First-principles data

Compound  Case  Functional  Remark  Result
zinc-blende GaAs  defect pair of antisite arsenic on the gallium sublattice and a gallium vacancy defect (As$_{Ga}$–Vac$_{Ga}$), charge 0, spin 1/2, about C1 symmetry, nucleus: As with 4 Ga at 2.45 to 2.47 Å, 4.05 Å from the atom with the most spin  DD-PBE0 on HSE06 geometries  probably depends on the cell's size; the isotropic part lacks core polarization  A$_{iso}$(⁷⁵As) 14.7 MHz; ⁷⁵As anisotropic HFCC (A∥ − A$_{iso}$)/2 15.3 MHz
low-density a-InGaZnO$_4$ (ρ = 5.24 g/cm³)  In atom (bonded to 6 O; to 5 O without the defect; 3.41 Å from the defect) at an O vacancy with one H 2.6 Å away (charge -1; as H on metal; the missing O was bonded to 2 In and 2 Zn; the metals nearest to the vacant site are In at 1.6 Å, In at 2.0 Å, Zn at 2.2 Å, Zn at 2.3 Å and Ga at 3.4 Å)  DFT-r2SCAN  such values missed their lab check, which had only other elements; a learned potential made the glass; metals trap two of the electrons, and in HSE06 such forms are almost never as stable as charge +1; the sign means little, as η is near 1  ¹¹⁵In NQCC (C_Q) -246 MHz; asymmetry parameter of the nuclear quadrupole interaction 0.94
zinc-blende BN  tungsten in an interstitial position (W$_{i}$), zero net charge  HSE06 (partly with r²SCAN force constants) + T-matrix and Boltzmann transport  the same calculation in r2SCAN missed its lab check; rough, as it's largely extrapolated to long waves; from a small supercell, whose images affect the defect strongly  κ$_{lat}$(300 K) at a defect concentration of 1×10²¹ cm⁻³ 37.6 W/mK
*CH$_3$CH(CH$_3$)O → *CH$_3$CHCH$_3$ + *O on the Si/Ti-terminated Ti$_5$Si$_3$(0001) facet  -  rev-vdW-DF2  the program warned about an electronic state  transition-state C–O bond length for the bond being broken 2.06 Å; magnitude of the imaginary frequency at the transition state in the rigid-slab approximation 414 cm^-1; ΔZPE‡ (forward) -0.12 eV